Simulation summary

compound, symmetry, functional, computed band gap Eg [eV], lab value
Na2GeN2, I-42d, HSE06, 2.88, -
IrP2, P21/c, HSE06, 1.17, "optical gap 1.1 eV (300 K, direct)"
Ba2Bi, No. 139, r2SCAN, 0.00, -
CsRbPa2S6, No. 123, HSE06, 2.11, -